Simulation summary

[r2SCAN meta-GGA] 14H-SiC (space group P3m1, #156), ε_[1-100] = -1.6%, uniaxial: average lateral strain = 0.227 %
[DFT (PBEsol)] cadmium iodide (CdI₂), 2D sheet: valence band maximum below the vacuum level = 6.3 eV
[DFT-LDA] Nb3Mo3Co7 (space group R3m): electronic density of states near the Fermi level (within about 0.4 eV) = 1.166 states/eV per atom
[r2SCAN meta-GGA] GeTi₃O₈ (space group P2/m, #10): hole effective mass m_h* harmonically averaged over directions = 1.931 m₀